Simulation summary

At the VASP (PBEsol with hybrid band edges) level, SnS, doped with 10^18.8 cm⁻³ Na, grown at 275 °C with anion share 1 (remark: an upper limit) shows a log10 of the compensating charge per cm³ of 12.